According to DFT (PBE), CdFeSTe (Pmmm) has a net spin moment of 0.00 μB per atom. According to DFT (PBEsol), Ni$_3$Fe (R$\bar{3}$m) (+1% biaxial strain in the (0001) plane) has an out-of-plane strain normal to (0001) of -0.539 %. Experimentally, BeO (P63mc) has a band gap of 10.6 eV. At the DFT (PBEsol) level, wurtzite BeO shows a theoretical electronic band gap of 7.33 eV. At the DFT-LDA level, cubic NaTaO$_3$ (+1% biaxial strain in the (001) plane) shows a total energy per atom referenced to zero strain of 3.808 meV atom⁻¹ and a mean in-plane normal stress in the tension-positive convention of 5.263 GPa.